Relaxed structures from a DFT study of Mn substituting for Al at the Σ9 (221)[1-10] symmetric tilt grain boundary in CsCl-type NiAl

They can include metastable forms and reference structures, such as a clean host or a free molecule. Learned potentials proposed many of the starting structures, and made any amorphous part.

A bicrystal and its third vector (Al83MnNi84, net moment 4.4 μB), relaxed in r2SCAN:
168
Lattice="6.075 6.075 -0.0062 -6.075 6.075 -0.0061 -0.0001 -0.0281 27.6915" pbc="T T T"
Al -4.052 4.302 0.317
Al -0.002 4.301 0.319
Al 4.049 4.302 0.311
Ni -0.002 2.117 1.291
Ni -4.051 6.531 1.343
Ni -0.001 6.531 1.349
Ni 4.048 6.531 1.349
Ni -2.027 8.194 1.275
Ni 2.024 8.194 1.281
Al -2.026 5.591 2.29
Al 2.023 5.591 2.284
Al -0.002 11.67 2.285
Al -2.027 2.749 2.75
Al 2.024 2.749 2.744
Ni -4.053 4.215 2.746
Ni -0.001 4.214 2.748
Ni 4.05 4.215 2.739
Al -0.002 8.825 2.741
Ni -2.024 7.672 3.647
Ni -0.002 1.602 3.668
Ni 2.021 7.672 3.653
Al -4.052 6.272 4
Al -0.002 6.269 4.009
Al 4.049 6.272 4.006
Ni -2.028 4.816 4.54
Ni 2.024 4.816 4.534
Ni -0.002 10.889 4.535
Al -2.027 9.601 5.031
Al 2.023 9.601 5.037
Al -0.002 3.531 5.05
Ni -2.026 2.176 5.448
Ni 2.023 2.176 5.442
Ni -0.002 8.247 5.438
Al -2.028 6.887 5.944
Al 2.024 6.887 5.95
Al -0.002 0.813 5.964
Ni -4.053 5.549 6.407
Ni 4.049 5.549 6.401
Ni -0.002 5.556 6.421
Al -2.025 4.199 6.92
Al 2.021 4.199 6.914
Al -0.002 10.264 6.917
Ni -0.002 2.848 7.424
Ni -2.032 8.908 7.392
Ni 2.029 8.908 7.398
Al -4.054 7.571 7.834
Al -0.002 7.581 7.842
Al 4.05 7.571 7.84
Ni -0.002 0.131 8.37
Ni -2.024 6.232 8.355
Ni 2.02 6.232 8.361
Al -4.046 4.867 8.787
Al -0.002 4.897 8.816
Al 4.042 4.867 8.78
Ni -2.015 3.544 9.299
Ni 2.01 3.544 9.293
Ni -0.002 9.621 9.314
Al -0.002 2.117 9.778
Al -2.015 8.224 9.784
Al 2.01 8.224 9.79
Ni -4.041 6.855 10.155
Ni -0.002 6.922 10.188
Ni 4.037 6.855 10.161
Al -2.001 5.586 10.86
Al 1.997 5.585 10.854
Al -0.002 11.642 10.851
Ni -3.991 4.135 11.081
Ni -0.002 4.09 11.099
Ni 3.986 4.134 11.075
Al 2.011 2.801 11.644
Al -2.015 2.801 11.651
Mn -0.002 9.022 11.81
Ni -0.002 1.669 12.284
Ni -2.052 7.737 12.262
Ni 2.047 7.737 12.268
Ni -4.061 6.147 12.454
Ni -0.002 6.149 12.457
Ni 4.056 6.147 12.46
Al -0.002 3.764 13.577
Al -2.029 5.699 13.603
Al 2.024 5.699 13.597
Al -2.049 9.835 13.562
Al 2.044 9.835 13.568
Al -0.002 11.765 13.593
Al -4.059 7.816 14.149
Al -0.002 7.799 14.148
Al 4.054 7.816 14.155
Ni -2.025 3.925 15.127
Ni 2.021 3.925 15.121
Ni -0.002 9.981 15.089
Ni -4.055 5.587 15.192
Ni -0.002 5.584 15.195
Ni 4.051 5.587 15.186
Al -0.002 0.454 16.122
Al -2.028 6.522 16.113
Al 2.024 6.522 16.119
Al -0.002 3.292 16.589
Ni -4.053 7.901 16.573
Ni -0.002 7.898 16.572
Ni 4.049 7.901 16.579
Al -2.028 9.365 16.567
Al 2.024 9.365 16.573
Ni -2.027 4.441 17.5
Ni 2.023 4.441 17.494
Ni -0.002 10.514 17.468
Al -4.053 5.845 17.846
Al -0.002 5.845 17.849
Al 4.049 5.845 17.84
Ni -0.002 1.225 18.375
Ni -2.026 7.3 18.362
Ni 2.022 7.3 18.369
Al -2.027 2.513 18.882
Al 2.023 2.513 18.876
Al -0.002 8.591 18.869
Ni -0.002 3.868 19.283
Ni -2.026 9.942 19.261
Ni 2.022 9.942 19.267
Al -2.027 5.229 19.794
Al 2.024 5.229 19.788
Al -0.002 11.301 19.778
Ni -4.054 6.563 20.234
Ni -0.002 6.567 20.24
Ni 4.05 6.563 20.24
Al -2.027 7.922 20.74
Al 2.024 7.922 20.746
Al -0.002 1.845 20.755
Ni -2.025 3.202 21.245
Ni 2.022 3.202 21.239
Ni -0.002 9.278 21.233
Al -4.052 4.538 21.678
Al -0.002 4.54 21.681
Al 4.048 4.538 21.672
Ni -2.027 5.895 22.202
Ni 2.024 5.895 22.196
Ni -0.002 11.968 22.193
Al -4.053 7.243 22.617
Al -0.002 7.245 22.623
Al 4.049 7.243 22.624
Ni -0.002 2.486 23.143
Ni -2.028 8.561 23.128
Ni 2.025 8.561 23.135
Al -2.026 3.905 23.618
Al 2.023 3.905 23.612
Al -0.002 9.978 23.61
Ni -4.052 5.255 23.998
Ni -0.002 5.258 23.999
Ni 4.049 5.255 23.992
Al -0.002 0.448 24.718
Al -2.027 6.524 24.706
Al 2.024 6.524 24.712
Ni -4.052 7.991 24.921
Ni -0.002 7.991 24.926
Ni 4.049 7.991 24.927
Al -0.002 3.224 25.485
Al -2.027 9.298 25.472
Al 2.023 9.298 25.478
Ni -2.027 4.32 26.139
Ni 2.023 4.319 26.133
Ni -0.002 10.394 26.131
Ni -4.052 5.922 26.308
Ni -0.002 5.923 26.309
Ni 4.048 5.922 26.302
Al -2.027 2.221 27.419
Al 2.023 2.221 27.413
Al -0.002 8.296 27.412
Al -0.002 0.281 27.463
Al -2.027 6.356 27.45
Al 2.023 6.356 27.456
